formula, symmetry, system, functional, remark, theoretical energy gap [eV], measured
ScRhPd2, P4/mmm, -, MS-B86bl, -, 0.00, -
HfZrNiS4, Cm, +2% (001) biaxial strain, r2SCAN, -, 0.30, -
CdTe5, P2/m, -, AM05, -, 0.00, -
BaLaZn2Si2, P-3m1, +1% (0001) biaxial strain, HSE06, -, 0.00, -
Sr2TaNbO7, Cm, -1.5% biaxial strain in the (001) plane, PBEsol, -, 4.19, -
Mo2CrS2Se4, P3m1, -2% biaxial strain in the (0001) plane, LDA, not the ground state; doubtful: the gap is so narrow that the bands may be crossed or inverted, 0.08, -
ordered Ta0.5Nb1.5Se, P4mm, -, HSE06+D3(BJ), -, 0.00, -
chalcopyrite copper gallium diselenide, -, under 4 GPa pressure, r2SCAN+D3(BJ), -, 0.88, CuGaSe2 (I-42d) at ambient pressure: band gap 1.63 eV